First-principles data

A neutral Mg-on-In antisite (MgIn) in tetragonal Mg$_2$NbIn in P4/mmm (32-atom host supercell, chemical potentials taken from the elemental phases) was studied in vdW-DF2, where its E$_f$ equals 0.2 eV.
Sc at the Zr position (ScZr) in trigonal Zr$_3$PtNiAuZn$_3$ in P3 (on 1 of 9 sublattice sites) was studied in r2SCAN, where its DOS within ~0.4 eV of E$_F$ equals 0.577 states/eV per atom.
Within PET-OMat-S (machine-learned potential), tetragonal CuFe$_4$Pd$_2$Ni in P4/mmm is found to have a cell volume per atom of 13 Å^3/atom.
A (100) film of Ru3CoAl4 (about 8 Å thick ({110} on the underlying cubic axes), with Cu for the outermost Al) was studied in PBEsol, where its E$_{vac}$ − E$_F$ equals 4.9 eV.